First-principles data

Q: What does r2SCAN meta-GGA give for NiTi2V2N3 (P21/m)?
A: The volume is 10.0 Å³/atom.

Task: estimate the r2SCAN+U result for HfVO3 (Pnma).
Answer: volume 11.6 Å³/atom

Task: estimate the r2SCAN+rVV10 result for TmWO3(PO4) (P21) (remark: 4f moments left out).
Answer: magnetic moment 0.00 μB/atom

Q: What does r2SCAN+U give for EuO4PrTi (Pna21)?
A: The volume is 13.8 Å³/atom.

Q: What does r2SCAN+rVV10 give for Ba5Sb4 (Cmce)?
A: The density is 5.32 g/cm³, the energy above competing phases is -38 meV/atom and the cohesive energy is 3.79 eV/atom.
In the lab, Ba5Sb4 (Gd5Si4 type, Pnma) shows a density of 5.37 g/cm³ (X-ray density, X-ray diffraction).

Task: estimate the r2SCAN+U+rVV10 result for AlWO2Cl4 (Cmcm).
Answer: density 3.15 g/cm³ and energy above competing phases 157 meV/atom

Q: What does r2SCAN meta-GGA give for Cu3Ga5Mn8(001) (P4/mmm)?
A: The surface energy is 1.68 J/m2.

Task: estimate the r2SCAN+rVV10 result for AlGaSTe (R3m).
Answer: formation energy -0.64 eV/atom

Q: What does r2SCAN meta-GGA give for the (0001) surface of NaNiO2 (P3121)?
A: The ionization potential is 5.05 eV.

Task: estimate the r2SCAN meta-GGA result for eringaite (Ca3O12Sc2Si3).
Answer: shear modulus 81 GPa and Young's modulus 205 GPa

Task: estimate the r2SCAN meta-GGA result for Ca3NbO6 (R-3) (remark: the magnetic order is undecided).
Answer: magnetic moment 0.10 μB/atom

Q: What does r2SCAN+U give for BaCoInO4 (Pna21)?
A: The largest atomic moment is 2.83 μB, the magnetisation is 0.40 T and the lead of parallel spins over the best other order is 1.3 meV per magnetic atom.

Task: estimate the r2SCAN, under hydrostatic pressure result for antifluorite Ca2Si.
Answer: bulk modulus under hydrostatic pressure 39 GPa

Q: What does r2SCAN meta-GGA give for the (11-1) surface of LuSbO4 (P2/c)?
A: The ionization potential is 7.17 eV.

Q: What does r2SCAN+rVV10 give for O6Ru2S (Pnma)?
A: The calculated band gap is 0.57 eV.

Q: What does r2SCAN meta-GGA give for the (10-10) surface of wurtzite AgBr (P63mc)?
A: The surface energy is 0.06 J/m2.

Task: estimate the r2SCAN meta-GGA result for HoTi2Al (I4/mmm).
Answer: volume 20.7 Å³/atom

Q: What does r2SCAN+rVV10 give for BiIMg2(001) (I-42d)?
A: The surface energy is 0.37 J/m2.

Q: What does r2SCAN+rVV10 give for Sc2Ge2TeF13 (P-1)?
A: The formation energy is -3.15 eV/atom.

Q: What does r2SCAN meta-GGA give for Ba7KNi8O24 (P-6m2)?
A: The shear modulus is 30 GPa and the Young's modulus is 80 GPa.

Task: estimate the r2SCAN meta-GGA result for CGeMn3 (I4/mcm).
Answer: bulk modulus 142 GPa

Task: estimate the HSE06 hybrid DFT result for At6CdFr2Sr (P21/c).
Answer: calculated band gap 2.59 eV

Q: What does r2SCAN meta-GGA give for AuBa6Hf2O18ScTi2 (P3m1)?
A: The bulk modulus is 138 GPa.

Task: estimate the r2SCAN meta-GGA result for B2MgO4 (C2/c).
Answer: volume 9.1 Å³/atom